First-principles data

We ran GGA-PBEsol on Ta2OsAl3 in P63/mmc and found that its G is 110 GPa and its Young's modulus E is 280 GPa.
When Be2Zn7As6 in P-1 is calculated with r²SCAN, the G is 35 GPa and the Young's modulus E is 90 GPa.
We ran r²SCAN on Ba10Ru6O31 in P31m and found that its G is 23 GPa and its Young's modulus E is 61 GPa.
We ran r2SCAN+U on BiCu2O4 in Imma and found that its G is 39 GPa and its Young's modulus E is 105 GPa.
We ran r²SCAN on BaSr3Zn4Sn19 in R3m and found that its G is 18 GPa and its Young's modulus E is 48 GPa.
When TiO in I4/mmm is calculated with r2SCAN+U, the G is 70 GPa and the Young's modulus E is 185 GPa.
When Nb3WO5 in Amm2 is calculated with r²SCAN, the G is 122 GPa and the Young's modulus E is 312 GPa.
We ran r2SCAN+D4 on GeSiAs in R-3m and found that its G is 30 GPa and its Young's modulus E is 72 GPa.
We ran r²SCAN on Sr4HgSi in P21/m and found that its G is 14 GPa and its Young's modulus E is 36 GPa.
When Ta9Ir8AuGa2Ge7 in I-4m2 is calculated with r²SCAN, the G is 82 GPa and the Young's modulus E is 218 GPa.
We ran r2SCAN+U on NiO2 in Pnnm and found that its G is 92 GPa and its Young's modulus E is 235 GPa.
When Cs2Ba4Zn5Sn29 in R3 is calculated with r2SCAN+rVV10, the G is 24 GPa and the Young's modulus E is 60 GPa.